Calculated properties

## clean, distorted cubic TaN(100) surface, surface Ta atom (bonded to 5 N, and to Se of the adsorbate; 0.6 Å below the adsorbate-free surface's top heavy atom) beside reacted H2Se (split into HSe (on Ta) and H (on N)), adsorbate coverage of 0.65 per nm²
PBEsol ΔSCF on r2SCAN+rVV10 geometries results
remark: its lab check passed, but had no case like this; the thin slab distorts; the surface is metastable, as it has a lower form; the slab is probably too thin, so it may be 0.4 eV off; other products may be lower
Ta 4f7/2 binding energy shift relative to the substrate peak: -0.24 eV